{"compound": "monoclinic BaCuFeF7", "space_group": "Cc", "method": "r2SCAN+U", "first-order pressure coefficient of the electronic gap [meV/GPa]": -6.2, "calculated change in band gap per unit volumetric strain [eV]": 0.41, "calculated volume deformation potential of the minimum direct band gap [eV]": 0.42, "normalized volume derivative of the magnetic moment, (V/M)(dM/dV)": 0.01, "K [GPa]": 65.1}